With r²SCAN, we obtain for orthorhombic MgPtPd4 (space group Cmmm) a length of lattice vector a of 3.921 Å, a b of 11.71 Å and a lattice parameter c of 3.936 Å.
Calculations on a substitutional P impurity at the Si site (site 2 of 4) in tetragonal CSi7 (space group P-4m2) (1 in every 28 substituted) with r²SCAN yield a length of lattice vector a of 3.661 Å, a lattice parameter c of 10.36 Å, an average nearest-neighbor distance at the 4-coordinate dopant site of 2.212 Å and a change in average atomic volume of -0.033 %.
Calculations on LaIr2Al3 (space group Cmcm) with r²SCAN yield a length of lattice vector a of 10.01 Å, a b of 7.903 Å and a lattice parameter c of 5.603 Å.
With PBEsol, we obtain for B2 ErZn (space group Pm-3m) a length of lattice vector a of 3.506 Å, a density of 8.965 g/cm³, a mean distance to the closest neighbouring atom of 3.036 Å and a smallest interatomic separation of 3.036 Å. In experiments on it, a = 3.531 Å (CsCl type).
Calculations on Ta substituting for Nb (next to 2 Mo, 4 Nb and 2 W) in Nb2WMo4 (space group Fmm2) (25% Ta) with r²SCAN yield a length of lattice vector a of 3.187 Å, a b of 4.524 Å, a lattice parameter c of 31.56 Å, an average nearest-neighbor distance at the 8-coordinate dopant site of 2.784 Å and a change in average atomic volume of -0.011 %.
Calculations on a substitutional Mn impurity at the Al site in B8 aluminum phosphide (1 in every 18 substituted) with r²SCAN yield a length of lattice vector a of 3.588 Å, a lattice parameter c of 5.709 Å, an average nearest-neighbor distance at the 6-coordinate dopant site of 2.509 Å and a change in average atomic volume of -0.123 %.
With r²SCAN, we obtain for a substitutional In impurity at the Ti site in MAX-phase Ti2GaC (1 in every 16 substituted) a length of lattice vector a of 3.082 Å, a lattice parameter c of 13.42 Å, an average nearest-neighbor distance at the 3-coordinate dopant site of 2.398 Å and a change in average atomic volume of 1.362 %.
With HSE06, we obtain for Rb2KTlI4 (space group P2/m) a length of lattice vector a of 8.923 Å, a b of 5.151 Å and a lattice parameter c of 8.927 Å.